Relaxed structures from a DFT study of the reaction O-H* + SiBr4 → O-SiBr3* + HBr (first ligand exchange) on hydroxylated monoclinic HfO2(-111), with 2.3 terminal OH and 2.3 bridging OH per nm²

They can include metastable forms, forms that only their symmetry keeps from distorting, and reference structures, such as a clean host or a free molecule. Many lattices were held, and may come from another functional. Learned potentials proposed many of the starting structures, and made any amorphous part.

A slab (4 Br, 12 H, 36 Hf, 78 O and 1 Si atoms), relaxed in r2SCAN+rVV10 with the first 45 atoms held:
131
Lattice="11.8704 0 0 -4.9449 11.0328 0 0 0 27.5" pbc="T T F"
H 5.751 0.775 6.004
H 0.148 4.439 6
H 6.411 8.122 6.001
O 6.536 0.742 6.556
O 0.933 4.409 6.553
O 7.196 8.091 6.554
H 7.313 2.317 6.789
H 1.708 5.995 6.787
H -3.897 9.674 6.787
O 7.827 3.063 7.194
O 2.221 6.74 7.193
O -3.384 10.418 7.194
O 10.59 0.437 7.717
O 4.985 4.115 7.717
O -0.62 7.793 7.717
O 4.18 0.523 7.891
O -1.425 4.201 7.891
O 4.84 7.878 7.891
O 1.743 1.992 8.309
Hf 9.5 2.307 8.263
O 8.008 5.67 8.308
Hf 3.895 5.984 8.263
O 2.403 9.348 8.307
Hf -1.71 9.662 8.263
Hf 6.26 0.164 8.485
O 8.253 0.694 8.528
Hf 3.756 2.563 8.468
Hf 0.655 3.841 8.484
O 2.648 4.372 8.528
Hf -1.849 6.241 8.467
Hf 6.92 7.519 8.484
O -2.957 8.05 8.527
Hf 4.416 9.918 8.467
Hf 0.508 0.409 8.787
Hf 6.774 4.087 8.787
Hf 1.168 7.764 8.787
O 5.817 2.115 9.188
O 0.213 5.793 9.187
O 6.478 9.47 9.187
O -0.555 2.245 9.378
O 5.71 5.923 9.378
O 0.105 9.6 9.378
O 8.502 3.201 9.728
O 2.897 6.879 9.728
O -2.708 10.556 9.728
O 3.714 2.792 10.424
O -1.894 6.476 10.434
O 4.374 10.156 10.427
O 6.611 0.154 10.788
O 1.012 3.827 10.777
O 7.293 7.527 10.785
O 6.477 3.993 10.944
O 0.862 7.667 10.942
O 0.205 0.29 10.957
Hf 5.497 1.979 11.281
Hf -0.117 5.663 11.295
Hf 6.155 9.333 11.286
O -1.392 4.089 11.535
Hf 6.006 5.985 11.535
O 4.868 7.763 11.504
O 4.213 0.415 11.561
Hf -0.267 2.287 11.55
Hf 0.38 9.656 11.58
O 9.638 1.673 11.728
Hf 8.514 3.506 11.74
O 4.05 5.361 11.747
Hf 2.904 7.182 11.737
O -1.58 9.05 11.713
Hf -2.698 10.857 11.775
Hf 8.353 0.12 11.984
Hf 2.752 3.798 11.962
Hf -2.821 7.481 12.002
O 1.779 1.805 12.345
O 8.05 5.504 12.345
O 2.402 9.168 12.334
O 7.231 1.961 12.5
O 1.637 5.636 12.485
O -3.978 9.297 12.558
O 4.5 2.904 12.831
O 5.106 10.19 12.85
O -1.058 6.631 12.866
O 6.108 6.498 13.545
O -0.24 2.69 13.551
O 0.372 10.017 13.642
O 8.861 3.551 13.856
O 3.246 7.213 13.88
O -2.314 10.881 13.958
O 8.035 0.04 14.093
O 2.438 3.709 14.05
O -3.057 7.442 14.114
O 0.163 0.146 14.446
Hf 1.468 1.714 14.479
Hf 7.777 5.403 14.451
Hf 2.15 9.061 14.451
O 6.465 3.892 14.575
Hf 7.653 2.051 14.769
Hf 4.497 3.285 14.76
O 0.006 5.09 14.796
Hf 2.003 5.628 14.763
O 0.918 7.467 14.849
Hf -3.645 9.369 14.783
Hf 5.137 10.592 14.787
Hf -1.071 6.823 14.883
O 5.692 1.529 15.044
Hf 5.002 7.187 15.028
Hf -1.271 3.472 15.063
O 6.327 8.806 15.067
Hf -0.547 10.994 15.199
O 9.707 1.527 15.353
O 4.091 5.295 15.382
O 3.28 1.765 15.496
O -2.337 5.305 15.513
O 3.92 8.998 15.534
O -1.613 9.17 15.795
O 1.228 10.041 16.02
O 0.423 2.717 16.071
O 6.597 6.225 16.135
H 0.956 3.449 16.487
O 7.803 2.93 16.587
O 1.762 4.997 16.683
H 6.362 5.459 16.675
O -3.35 7.982 16.659
H 1.251 9.793 16.951
H 7.8 7.522 17.111
H 2.543 4.954 17.243
Br -3.854 10.824 17.182
H 8.346 2.534 17.275
Si -2.127 8.877 17.446
Br -0.508 7.153 17.675
Br -0.694 10.776 18.121
Br -2.905 8.566 19.593

A slab (3 Br, 11 H, 36 Hf, 78 O and 1 Si atoms), relaxed in r2SCAN+rVV10 with the first 45 atoms held:
129
Lattice="11.8704 0 0 -4.9449 11.0328 0 0 0 27.5" pbc="T T F"
H 5.751 0.775 6.004
H 0.148 4.439 6
H 6.411 8.122 6.001
O 6.536 0.742 6.556
O 0.933 4.409 6.553
O 7.196 8.091 6.554
H 7.313 2.317 6.789
H 1.708 5.995 6.787
H -3.897 9.674 6.787
O 7.827 3.063 7.194
O 2.221 6.74 7.193
O -3.384 10.418 7.194
O 10.59 0.437 7.717
O 4.985 4.115 7.717
O -0.62 7.793 7.717
O 4.18 0.523 7.891
O -1.425 4.201 7.891
O 4.84 7.878 7.891
O 1.743 1.992 8.309
Hf 9.5 2.307 8.263
O 8.008 5.67 8.308
Hf 3.895 5.984 8.263
O 2.403 9.348 8.307
Hf -1.71 9.662 8.263
Hf 6.26 0.164 8.485
O 8.253 0.694 8.528
Hf 3.756 2.563 8.468
Hf 0.655 3.841 8.484
O 2.648 4.372 8.528
Hf -1.849 6.241 8.467
Hf 6.92 7.519 8.484
O -2.957 8.05 8.527
Hf 4.416 9.918 8.467
Hf 0.508 0.409 8.787
Hf 6.774 4.087 8.787
Hf 1.168 7.764 8.787
O 5.817 2.115 9.188
O 0.213 5.793 9.187
O 6.478 9.47 9.187
O -0.555 2.245 9.378
O 5.71 5.923 9.378
O 0.105 9.6 9.378
O 8.502 3.201 9.728
O 2.897 6.879 9.728
O -2.708 10.556 9.728
O 3.696 2.753 10.431
O -1.908 6.444 10.437
O 4.359 10.12 10.434
O 6.602 0.143 10.785
O 1.005 3.82 10.782
O 7.279 7.508 10.793
O 0.209 0.292 10.939
O 6.476 3.983 10.937
O 0.864 7.66 10.94
Hf 5.493 1.977 11.288
Hf -0.118 5.658 11.298
Hf 6.15 9.334 11.291
Hf -0.269 2.273 11.536
Hf 5.998 5.964 11.539
O 4.226 0.411 11.638
O -1.381 4.084 11.61
O 4.882 7.773 11.605
Hf 0.382 9.634 11.581
O 9.623 1.679 11.664
O 4.02 5.37 11.666
Hf 2.9 7.181 11.747
O -1.592 9.032 11.673
Hf 8.511 3.49 11.75
Hf -2.691 10.842 11.755
Hf 8.355 0.121 11.976
Hf 2.756 3.805 11.964
Hf -2.831 7.457 12.001
O 1.776 1.779 12.357
O 8.038 5.476 12.364
O 2.408 9.165 12.357
O 7.23 1.944 12.491
O 1.634 5.635 12.485
O -3.975 9.303 12.519
O 4.558 3.028 12.819
O 5.202 10.359 12.841
O -1.054 6.659 12.853
O -0.282 2.525 13.562
O 5.993 6.238 13.57
O 0.306 9.842 13.637
O 8.792 3.488 13.896
O 3.208 7.203 13.901
O 2.419 3.685 14.039
O -2.382 10.84 13.971
O -3.118 7.362 14.118
O 3.082 11.023 14.072
Hf 1.464 1.691 14.494
Hf 7.727 5.349 14.494
Hf 2.105 9.038 14.494
O 5.592 1.417 14.74
O -0.01 5.045 14.734
O 6.245 8.761 14.742
Hf 7.591 1.928 14.803
Hf 4.491 3.261 14.774
Hf 1.991 5.606 14.779
Hf -3.677 9.303 14.755
Hf 5.124 10.573 14.805
Hf -1.087 6.804 14.866
O 0.906 7.429 14.938
O 0.225 0.101 14.982
Hf -1.272 3.436 15.03
O 6.511 3.781 14.982
Hf 4.991 7.155 15.033
Hf -0.585 10.92 15.143
O 9.66 1.56 15.403
O 4.06 5.265 15.385
O 3.261 1.758 15.489
O 9.507 5.257 15.519
O 3.92 9.012 15.553
O -1.591 8.928 15.692
O 0.424 2.707 16.073
O 6.679 6.384 16.083
O 1.157 10.076 16.056
H 0.94 3.461 16.478
H 1.653 10.785 16.537
H 7.195 7.077 16.551
O 7.306 1.38 16.732
O 1.713 4.977 16.692
O -3.759 8.693 16.713
H 8.061 1.386 17.328
H 2.476 4.95 17.277
Si -2.269 8.769 17.369
Br -0.814 6.98 17.694
Br -1.371 10.882 17.839
Br -3.029 8.586 19.556

A slab (3 Br, 11 H, 36 Hf, 78 O and 1 Si atoms), relaxed in r2SCAN+rVV10 with the first 45 atoms held:
129
Lattice="11.8704 0 0 -4.9449 11.0328 0 0 0 27.5" pbc="T T F"
H 5.751 0.775 6.004
H 0.148 4.439 6
H 6.411 8.122 6.001
O 6.536 0.742 6.556
O 0.933 4.409 6.553
O 7.196 8.091 6.554
H 7.313 2.317 6.789
H 1.708 5.995 6.787
H -3.897 9.674 6.787
O 7.827 3.063 7.194
O 2.221 6.74 7.193
O -3.384 10.418 7.194
O 10.59 0.437 7.717
O 4.985 4.115 7.717
O -0.62 7.793 7.717
O 4.18 0.523 7.891
O -1.425 4.201 7.891
O 4.84 7.878 7.891
O 1.743 1.992 8.309
Hf 9.5 2.307 8.263
O 8.008 5.67 8.308
Hf 3.895 5.984 8.263
O 2.403 9.348 8.307
Hf -1.71 9.662 8.263
Hf 6.26 0.164 8.485
O 8.253 0.694 8.528
Hf 3.756 2.563 8.468
Hf 0.655 3.841 8.484
O 2.648 4.372 8.528
Hf -1.849 6.241 8.467
Hf 6.92 7.519 8.484
O -2.957 8.05 8.527
Hf 4.416 9.918 8.467
Hf 0.508 0.409 8.787
Hf 6.774 4.087 8.787
Hf 1.168 7.764 8.787
O 5.817 2.115 9.188
O 0.213 5.793 9.187
O 6.478 9.47 9.187
O -0.555 2.245 9.378
O 5.71 5.923 9.378
O 0.105 9.6 9.378
O 8.502 3.201 9.728
O 2.897 6.879 9.728
O -2.708 10.556 9.728
O 3.695 2.758 10.433
O -1.907 6.444 10.437
O 4.359 10.122 10.433
O 6.601 0.144 10.785
O 1.008 3.818 10.784
O 7.28 7.508 10.791
O 0.21 0.292 10.939
O 6.476 3.983 10.938
O 0.864 7.66 10.94
Hf 5.491 1.978 11.289
Hf -0.115 5.656 11.298
Hf 6.149 9.334 11.29
Hf -0.268 2.273 11.536
Hf 5.998 5.965 11.539
O 4.226 0.41 11.638
O -1.379 4.083 11.609
O 4.88 7.774 11.6
Hf 0.383 9.634 11.581
O 9.625 1.679 11.664
Hf 8.512 3.49 11.749
O 4.021 5.371 11.674
Hf 2.899 7.182 11.748
O -1.591 9.029 11.672
Hf -2.689 10.839 11.752
Hf 8.355 0.122 11.975
Hf 2.755 3.808 11.973
Hf -2.832 7.456 12
O 1.779 1.776 12.357
O 8.043 5.475 12.362
O 2.407 9.168 12.356
O 7.231 1.945 12.49
O 1.633 5.637 12.485
O -3.975 9.303 12.515
O 4.552 3.023 12.822
O 5.202 10.36 12.839
O -1.053 6.655 12.854
O -0.277 2.526 13.563
O 6.013 6.264 13.563
O 0.304 9.835 13.639
O 8.801 3.487 13.893
O 3.203 7.218 13.905
O -2.379 10.832 13.97
O 2.404 3.679 14.054
O -3.111 7.367 14.119
O 3.085 11.024 14.073
Hf 1.474 1.684 14.485
Hf 7.727 5.349 14.491
Hf 2.107 9.039 14.497
O 5.6 1.409 14.74
O 6.244 8.764 14.735
Hf 7.597 1.928 14.804
Hf 4.495 3.257 14.777
O -0.008 5.046 14.752
Hf 2.008 5.612 14.795
Hf -3.682 9.304 14.75
Hf 5.125 10.574 14.805
Hf -1.085 6.803 14.862
O 0.903 7.43 14.948
O 0.225 0.104 14.976
Hf -1.271 3.438 15.024
O 6.519 3.778 14.972
Hf 4.992 7.154 15.032
Hf -0.579 10.919 15.144
O 4.092 5.25 15.302
O 9.666 1.564 15.407
O 3.264 1.746 15.485
O 9.506 5.256 15.515
O 3.924 9.016 15.555
O -1.59 8.926 15.716
O 0.438 2.706 16.081
O 6.68 6.383 16.081
O 1.158 10.074 16.061
H 0.986 3.41 16.496
H 1.656 10.785 16.539
H 7.189 7.071 16.561
O 7.311 1.377 16.732
O 1.869 5.155 16.74
O -3.775 8.728 16.717
H 8.064 1.385 17.33
H 1.18 5.5 17.315
Si -2.288 8.807 17.37
Br -0.879 6.95 17.726
Br -1.359 10.898 17.846
Br -3.037 8.621 19.556

A slab (3 Br, 11 H, 36 Hf, 78 O and 1 Si atoms), relaxed in r2SCAN+rVV10 with the first 45 atoms held:
129
Lattice="11.8704 0 0 -4.9449 11.0328 0 0 0 27.5" pbc="T T F"
H 5.751 0.775 6.004
H 0.148 4.439 6
H 6.411 8.122 6.001
O 6.536 0.742 6.556
O 0.933 4.409 6.553
O 7.196 8.091 6.554
H 7.313 2.317 6.789
H 1.708 5.995 6.787
H -3.897 9.674 6.787
O 7.827 3.063 7.194
O 2.221 6.74 7.193
O -3.384 10.418 7.194
O 10.59 0.437 7.717
O 4.985 4.115 7.717
O -0.62 7.793 7.717
O 4.18 0.523 7.891
O -1.425 4.201 7.891
O 4.84 7.878 7.891
O 1.743 1.992 8.309
Hf 9.5 2.307 8.263
O 8.008 5.67 8.308
Hf 3.895 5.984 8.263
O 2.403 9.348 8.307
Hf -1.71 9.662 8.263
Hf 6.26 0.164 8.485
O 8.253 0.694 8.528
Hf 3.756 2.563 8.468
Hf 0.655 3.841 8.484
O 2.648 4.372 8.528
Hf -1.849 6.241 8.467
Hf 6.92 7.519 8.484
O -2.957 8.05 8.527
Hf 4.416 9.918 8.467
Hf 0.508 0.409 8.787
Hf 6.774 4.087 8.787
Hf 1.168 7.764 8.787
O 5.817 2.115 9.188
O 0.213 5.793 9.187
O 6.478 9.47 9.187
O -0.555 2.245 9.378
O 5.71 5.923 9.378
O 0.105 9.6 9.378
O 8.502 3.201 9.728
O 2.897 6.879 9.728
O -2.708 10.556 9.728
O 3.701 2.766 10.434
O -1.907 6.446 10.434
O 4.361 10.123 10.44
O 6.616 0.149 10.788
O 1.005 3.828 10.779
O 7.27 7.514 10.79
O 0.207 0.295 10.941
O 6.472 3.974 10.938
O 0.864 7.655 10.938
Hf 5.496 1.978 11.293
Hf -0.115 5.655 11.293
Hf 6.142 9.341 11.305
Hf -0.269 2.279 11.542
Hf 5.996 5.957 11.541
Hf 0.392 9.636 11.547
O 4.224 0.414 11.604
O -1.382 4.09 11.612
O 4.883 7.769 11.622
O 9.626 1.68 11.677
O 4.018 5.363 11.672
O -1.59 9.039 11.68
Hf -2.694 10.858 11.746
Hf 8.511 3.49 11.751
Hf 2.901 7.173 11.752
Hf 8.365 0.113 12.002
Hf 2.754 3.798 11.978
Hf -2.849 7.466 11.982
O 1.768 1.802 12.344
O 8.033 5.473 12.345
O 2.423 9.151 12.356
O 7.239 1.945 12.508
O 1.627 5.628 12.496
O -3.97 9.308 12.522
O 4.55 3.011 12.835
O -1.066 6.681 12.843
O 5.208 10.357 12.867
O -0.276 2.542 13.57
O 5.986 6.204 13.573
O 0.379 9.909 13.576
O 8.796 3.531 13.913
O 3.184 7.195 13.91
O -2.407 10.896 13.909
O 2.424 3.666 14.07
O -3.2 7.324 14.087
O 3.084 11.006 14.099
Hf 1.467 1.695 14.5
Hf 7.734 5.35 14.496
Hf 2.115 9.037 14.507
O 5.592 1.394 14.739
O -0.016 5.071 14.733
O 6.256 8.743 14.748
Hf -3.61 9.295 14.733
Hf 7.587 1.926 14.801
Hf 4.493 3.22 14.798
Hf 1.977 5.605 14.797
Hf -1.121 6.888 14.81
Hf 5.147 10.562 14.859
O 0.255 0.088 14.975
Hf -1.264 3.471 15.032
O 6.507 3.769 15.001
Hf 4.991 7.148 15.021
O 0.891 7.448 14.999
Hf -0.606 10.833 15.05
O -1.567 8.919 15.337
O 9.657 1.582 15.381
O 4.052 5.251 15.396
O 3.267 1.685 15.542
O -2.35 5.336 15.568
O 3.906 8.988 15.552
O 0.413 2.713 16.086
O 6.665 6.366 16.098
O 1.067 10.067 16.096
H 0.93 3.462 16.495
H 7.191 7.058 16.543
H 1.587 10.813 16.505
O 7.306 1.325 16.726
O 1.693 4.998 16.719
O -3.87 8.813 16.758
H 8.083 1.304 17.292
H 2.475 4.965 17.277
Br 5.692 10.579 17.976
Si -4.14 9.62 18.081
Br 2.291 0.202 18.34
Br 7.721 8.331 19.854

A slab (3 Br, 11 H, 36 Hf, 78 O and 1 Si atoms), relaxed in r2SCAN+rVV10 with the first 45 atoms held:
129
Lattice="11.8704 0 0 -4.9449 11.0328 0 0 0 27.5" pbc="T T F"
H 5.751 0.775 6.004
H 0.148 4.439 6
H 6.411 8.122 6.001
O 6.536 0.742 6.556
O 0.933 4.409 6.553
O 7.196 8.091 6.554
H 7.313 2.317 6.789
H 1.708 5.995 6.787
H -3.897 9.674 6.787
O 7.827 3.063 7.194
O 2.221 6.74 7.193
O -3.384 10.418 7.194
O 10.59 0.437 7.717
O 4.985 4.115 7.717
O -0.62 7.793 7.717
O 4.18 0.523 7.891
O -1.425 4.201 7.891
O 4.84 7.878 7.891
O 1.743 1.992 8.309
Hf 9.5 2.307 8.263
O 8.008 5.67 8.308
Hf 3.895 5.984 8.263
O 2.403 9.348 8.307
Hf -1.71 9.662 8.263
Hf 6.26 0.164 8.485
O 8.253 0.694 8.528
Hf 3.756 2.563 8.468
Hf 0.655 3.841 8.484
O 2.648 4.372 8.528
Hf -1.849 6.241 8.467
Hf 6.92 7.519 8.484
O -2.957 8.05 8.527
Hf 4.416 9.918 8.467
Hf 0.508 0.409 8.787
Hf 6.774 4.087 8.787
Hf 1.168 7.764 8.787
O 5.817 2.115 9.188
O 0.213 5.793 9.187
O 6.478 9.47 9.187
O -0.555 2.245 9.378
O 5.71 5.923 9.378
O 0.105 9.6 9.378
O 8.502 3.201 9.728
O 2.897 6.879 9.728
O -2.708 10.556 9.728
O 3.711 2.793 10.428
O -1.91 6.454 10.435
O 4.372 10.127 10.441
O 6.618 0.146 10.791
O 1.008 3.842 10.773
O 7.283 7.525 10.805
O 0.202 0.288 10.948
O 6.47 3.982 10.94
O 0.861 7.661 10.943
Hf 5.494 1.98 11.291
Hf -0.112 5.657 11.28
Hf 6.158 9.337 11.295
O 4.217 0.417 11.547
Hf -0.267 2.287 11.532
O -1.387 4.084 11.582
Hf 5.995 5.972 11.558
O 4.881 7.771 11.576
Hf 0.374 9.647 11.586
O 9.633 1.66 11.7
Hf 8.512 3.476 11.747
O 4.037 5.376 11.718
O -1.602 9.037 11.689
Hf -2.691 10.869 11.738
Hf 2.901 7.189 11.754
Hf 8.352 0.102 11.991
Hf 2.761 3.809 11.97
Hf -2.848 7.471 12.009
O 1.768 1.826 12.306
O 8.026 5.458 12.344
O 2.407 9.159 12.361
O 7.23 1.943 12.503
O 1.634 5.644 12.496
O -3.971 9.316 12.577
O 4.538 2.978 12.84
O -1.08 6.641 12.831
O 5.195 10.262 12.882
O -0.263 2.578 13.552
O 6.047 6.364 13.603
O 0.36 9.954 13.611
O -2.345 10.955 13.835
O 8.821 3.51 13.902
O 3.22 7.237 13.918
O 8.028 -0.001 14.076
O 2.438 3.686 14.054
O -3.219 7.307 14.114
Hf 1.494 1.724 14.456
Hf 7.776 5.34 14.458
Hf 2.071 9.075 14.505
O 0.24 0.139 14.824
O 5.561 1.394 14.838
Hf 7.558 1.909 14.794
Hf 4.496 3.227 14.808
O 0.017 5.037 14.752
Hf 2.003 5.619 14.79
Hf -1.105 6.831 14.788
Hf -3.523 9.379 14.75
Hf 5.173 10.593 14.827
O 6.518 3.772 14.895
Hf -1.249 3.449 15.039
O 0.913 7.432 14.983
Hf 4.977 7.206 15.064
O -1.503 8.795 15.155
O 6.396 8.79 15.169
Hf -0.722 10.831 15.192
O 9.677 1.556 15.407
O 4.084 5.298 15.355
O 3.918 9.055 15.507
O 3.24 1.756 15.568
O -2.345 5.285 15.575
O 0.433 2.681 16.09
O 1.044 10.054 16.133
O 6.669 6.171 16.173
O -2.594 10.411 16.44
H 0.96 3.432 16.481
H 1.568 10.799 16.529
O 7.353 1.322 16.735
O 1.754 4.974 16.707
H 1.915 0.129 16.86
H 8.177 1.271 17.229
H 2.547 4.929 17.25
Si 6.291 5.79 17.675
Br 5.453 3.765 18.006
Br 4.66 7.256 18.146
Br 7.966 6.049 19.05
